1. InSnO2 (R-3m): DFT-r2SCAN bulk modulus 121 GPa
2. CaSiAs2 (I-42d, tetragonal), (1 1 0) slab: r2SCAN+rVV10 surface energy 0.74 J/m2
3. In2Mg3Cl8 (P63mc, hexagonal): DFT-HSE06 calculated band gap 3.90 eV
4. Al2CsSbTe2 (P-4m2, tetragonal): r2SCAN+rVV10 volume 33.9 Å³/atom
5. Al4HfC4 (P-3m1, trigonal): DFT-r2SCAN formation energy -0.41 eV/atom
6. Rh3CsO6 (P-4, tetragonal): DFT-r2SCAN density 5.94 g/cm³, energy above competing phases 29 meV/atom, cohesive energy 4.50 eV/atom, states at Fermi level 0.18 per eV per atom
7. MoAs2S (P-1, triclinic): DFT-r2SCAN formation energy -0.43 eV/atom
8. CuCo2O4H (P21/m, monoclinic): DFT-r2SCAN volume 8.8 Å³/atom
9. OsNi13O14 (R-3, rhombohedral): r2SCAN+U volume 9.3 Å³/atom
10. Hf2TaWC4 (P63/mmc): DFT-PBEsol shear modulus 213 GPa, Young's modulus 519 GPa
11. AlRe3Hf2 (P63/mmc, hexagonal): DFT-r2SCAN energy above competing phases -63 meV/atom, states at Fermi level 0.37 per eV per atom
12. Al2SrSi3S10 (P4/mcc, tetragonal): r2SCAN+rVV10 bulk modulus 24 GPa
13. chalcopyrite-type CuPN2: HSE06+D3 volume 9.3 Å³/atom
14. PdAs2 (Pa-3), (100) surface: DFT-r2SCAN work function 5.06 eV
15. GaCuTe2 (Pna21, orthorhombic), (0 1 0) slab: r2SCAN+rVV10 ionization energy 4.82 eV
16. TiO2 (Pbcn, orthorhombic): r2SCAN, averaged at 300 K, over all directions mean hole mass 3.53 mₑ; vs experimental value: TiO2 (anatase, I41/amd): hole mass 0.8 m_e